DFT results

r2SCAN+rVV10 run on PdSr6P2N (P21/c) finished: cell volume per atom = 29 A^3/atom
HSE06 with spin–orbit coupling run on vacancy-ordered double perovskite PdCs2I6, valence-band holes finished: Seebeck coefficient at 900 K and a carrier concentration of 1e+18 cm⁻³ = -154 uV/K, Seebeck coefficient at 900 K and a carrier concentration of 1e+19 cm⁻³ = -83 uV/K, Seebeck coefficient at 900 K and a carrier concentration of 1e+20 cm⁻³ = 296 uV/K, Seebeck coefficient at 900 K and a carrier concentration of 1e+21 cm⁻³ = 184 uV/K
r2SCAN+rVV10 run on LiBiSn2Se4 (P2/m) finished: electric field gradient Vzz at Li = 0.00 ×10²¹ V/m², electric field gradient Vzz at Bi = -11.9 ×10²¹ V/m², EFG asymmetry parameter η at the Bi site = 0.02, size of the Bi NMR quadrupolar coupling CQ = 122 MHz, frequency of the uppermost Bi NQR line = 20.3 MHz
r2SCAN+rVV10 with HSE06 band edges run on film of YCuS2(101) [Pnma] on Bi2Se3O10(100) [C2/c] (remark: this method missed its lab check) finished: electron barrier from Bi2Se3O10 into YCuS2 = 1.54 eV
r2SCAN+rVV10 with HSE06 band edges run on film of BaHI(001) [P4/nmm] on ZnAs(100) [Pbca] finished: hole barrier from BaHI into ZnAs = -1.00 eV, electron barrier from ZnAs into BaHI = 1.58 eV
r2SCAN meta-GGA run on SrLa3Ir (Imma), 193Ir Mössbauer spectrum finished: Ir quadrupole splitting = -2.74 mm/s, electric field gradient Vzz at Ir = -17.7 ×10²¹ V/m², EFG asymmetry parameter η at the Ir site = 0.10
r2SCAN meta-GGA run on NaLiIrCl6 (P-31c), 193Ir Mössbauer spectrum finished: Ir quadrupole splitting = 4.33 mm/s, electric field gradient Vzz at Ir = 28.0 ×10²¹ V/m², EFG asymmetry parameter η at the Ir site = 0.00
r2SCAN meta-GGA run on IrMo2Ti3 (Cmmm) finished: EFG asymmetry parameter η at the Mo site = 0.20, electric field gradient Vzz at Ir = 19.4 ×10²¹ V/m², EFG asymmetry parameter η at the Ir site = 0.20
r2SCAN meta-GGA run on Zn3PtRh2 (P-3m1) finished: electric field gradient Vzz at Pt = 0.69 ×10²¹ V/m², EFG asymmetry parameter η at the Pt site = 0.00
r2SCAN meta-GGA run on Mn3IrGe (P213) finished: electric field gradient Vzz at Ir = 6.81 ×10²¹ V/m², EFG asymmetry parameter η at the Ir site = 0.93
r2SCAN meta-GGA run on SrIrSn2Ge (I4mm), 193Ir Mössbauer spectrum finished: Ir quadrupole splitting = -0.31 mm/s, electric field gradient Vzz at Ir = -2.03 ×10²¹ V/m², EFG asymmetry parameter η at the Ir site = 0.00
r2SCAN meta-GGA run on Ba2YHfO6 (Fm-3m) finished: spin-wave stiffness = 845 meV Å², exchange stiffness = 2.1 pJ/m
DD-RSH-CAM run on Sr3BN3 (P4/mmm), point defect B_i (remark: further charges may be stable) finished: (+3/+2) CTL above the VBM = 1.69 eV, (+3/+2) CTL below the CBM = 0.11 eV, (+2/+1) CTL above the VBM = 1.75 eV, (+2/+1) CTL below the CBM = 0.05 eV, (+1/0) CTL above the VBM = 1.78 eV, (+1/0) CTL below the CBM = 0.01 eV
r2SCAN with spin–orbit coupling run on Co2FeSc2 (Immm) finished: Fe orbital moment for magnetization along the c axis = 0.045 Bohr magnetons, orbital moment μL of Fe for b-axis magnetisation = 0.051 Bohr magnetons
r2SCAN with spin–orbit coupling run on AgPt8Fe2 (C2/m) finished: orbital moment μL of Fe for b-axis magnetisation = 0.063 Bohr magnetons, orbital moment μL of Ag for b-axis magnetisation = -0.007 Bohr magnetons, mL(Fe) with the spin axis along [−0.04 0 1] = 0.071 Bohr magnetons, mL(Ag) with the spin axis along [−0.04 0 1] = -0.004 Bohr magnetons
r2SCAN meta-GGA run on Sr2AuZn4Sn3 (P-4m2) finished: size of the Au NMR quadrupolar coupling CQ = 101 MHz, frequency of the uppermost Au NQR line = 50.7 MHz